First-principles data

| formula | symmetry | case | functional | remark | result | observed |
|---|---|---|---|---|---|---|
| HfN2Zr | P4/mmm | - | r2SCAN+rVV10 | - | electronic DOS in a window of about ±0.4 eV centered on the Fermi energy 0.300 states/eV per atom | - |
| rutile iridium oxide | - | - | PBEsol | - | electronic DOS in a window of about ±0.4 eV centered on the Fermi energy 0.492 states/eV per atom | - |
| CoNiSi4 | Pmmn | - | PBE | - | electronic DOS in a window of about ±0.4 eV centered on the Fermi energy 0.193 states/eV per atom | - |
| Hf3NiSi4 | Pm | - | LDA | - | electronic DOS in a window of about ±0.4 eV centered on the Fermi energy 0.487 states/eV per atom | - |
| B2Co3Y | P6/mmm | - | PBE | - | electronic DOS in a window of about ±0.4 eV centered on the Fermi energy 0.586 states/eV per atom | - |
| N3Nb2Ta | P-6m2 | Nb_Ta^{0} center, 24-atom simulation cell | PBE | - | electronic DOS in a window of about ±0.4 eV centered on the Fermi energy 0.112 states/eV per atom | - |
| In4Sb3N | P-43m | - | PBEsol+SOC | - | electronic DOS in a window of about ±0.4 eV centered on the Fermi energy 0.376 states/eV per atom | - |
| CGeSi2 | P3m1 | - | r2SCAN | - | electronic DOS in a window of about ±0.4 eV centered on the Fermi energy 0.142 states/eV per atom | - |
| NiAs-type chromium monotelluride | P6_3/mmc | - | WC | - | electronic DOS in a window of about ±0.4 eV centered on the Fermi energy 0.500 states/eV per atom; spin polarization near the Fermi level 59.75 %; largest single-site spin moment (m_max) 4.022 μ_B | ordered moment 2.45 μB (NiAs type, for Cr) |
| AgCuAl2 | P-6m2 | - | PBE | - | electronic DOS in a window of about ±0.4 eV centered on the Fermi energy 0.268 states/eV per atom | - |
| Co6Ni3TaV2 | R-3m | - | PBEsol | - | electronic DOS in a window of about ±0.4 eV centered on the Fermi energy 0.833 states/eV per atom; spin polarization near the Fermi level -18.24 %; largest single-site spin moment (m_max) 0.424 μ_B; alloy formation enthalpy from the R-3m parent compounds VCo2Ni and TaCo2Ni 15.52 meV/atom | - |
| C4NbTa3 | Pm-3m | - | LAK | - | electronic DOS in a window of about ±0.4 eV centered on the Fermi energy 0.306 states/eV per atom; alloy formation enthalpy from the Fm-3m parent compounds TaC and NbC -2.840 meV/atom | - |
| MoSe3TaTe | P3m1 | Mo_Se^{0} center (site 2 of 3), 24-atom simulation cell | r2SCAN | - | electronic DOS in a window of about ±0.4 eV centered on the Fermi energy 0.266 states/eV per atom | - |
| Al2BaP2 | P6_3/mmc | - | PBEsol | - | electronic DOS in a window of about ±0.4 eV centered on the Fermi energy 0.118 states/eV per atom | - |
| CoS2 | Pa-3 | neutral S vacancy, 24-atom cell | PBEsol | - | electronic DOS in a window of about ±0.4 eV centered on the Fermi energy 0.661 states/eV per atom; total spin magnetic moment of the cell 0.000 μ_B; largest single-site spin moment (m_max) 0.000 μ_B | - |
| CoNb4P | P4/mcc | - | PBE | - | electronic DOS in a window of about ±0.4 eV centered on the Fermi energy 0.913 states/eV per atom | - |
| LaPdCu4 | R3m | neutral Cu vacancy (11-fold site), 24-atom cell | PBE | - | electronic DOS in a window of about ±0.4 eV centered on the Fermi energy 0.412 states/eV per atom | - |
| nickel | - | Cu_Ni center, 1 of 27 replaced | PBEsol | - | electronic DOS in a window of about ±0.4 eV centered on the Fermi energy 1.494 states/eV per atom; spin polarization near the Fermi level -65.78 %; largest single-site spin moment (m_max) 0.647 μ_B | - |
| GeHfSi3Ti | Cm | V_Si^{0} center (next to 1 Ge, 1 Si and 4 Ti), 24-atom simulation cell | PBEsol | - | electronic DOS in a window of about ±0.4 eV centered on the Fermi energy 0.312 states/eV per atom | - |
| CaScPt4 | F-43m | - | LDA | - | electronic DOS in a window of about ±0.4 eV centered on the Fermi energy 0.666 states/eV per atom | - |
| Ga3AsSb2 | P3m1 | - | rVV10 | doubtful | electronic DOS in a window of about ±0.4 eV centered on the Fermi energy 0.067 states/eV per atom | - |
| Nb2O8RuTi | C222 | - | PBEsol | doubtful | electronic DOS in a window of about ±0.4 eV centered on the Fermi energy 0.128 states/eV per atom | - |
| InMg5 | P-62m | V_Mg^{0} center (next to 2 In and 10 Mg), 36-atom simulation cell | PBEsol | - | electronic DOS in a window of about ±0.4 eV centered on the Fermi energy 0.358 states/eV per atom | - |
| D022 vanadium trialuminide | - | Ta_V center, doped with 11.1% tantalum | PBEsol | - | electronic DOS in a window of about ±0.4 eV centered on the Fermi energy 0.279 states/eV per atom | - |